wurtzite AlN (space group P63mc), Y on Al's site next to a vacancy of Al, charge -3 by DFT-r2SCAN (remark: such values missed their lab check, which had only other elements) -> initial-state Al 2p binding-energy shift from the perfect crystal (mean over 2 atoms 2.8 Å from the defect's centre) -1.54 eV, initial-state Al 2p binding-energy shift from the perfect crystal (one atom 2.9 Å from the defect's centre) -1.66 eV, initial-state Al 2p binding-energy shift from the perfect crystal (one atom 3.3 Å from the defect's centre) -1.62 eV, initial-state Al 2p binding-energy shift from the perfect crystal (one atom 3.4 Å from the defect's centre) -1.10 eV, initial-state Al 2p binding-energy shift from the perfect crystal (one atom 3.9 Å from the defect's centre) -1.66 eV, initial-state Al 2p binding-energy shift from the perfect crystal (mean over 2 atoms 4.1 Å from the defect's centre) -1.56 eV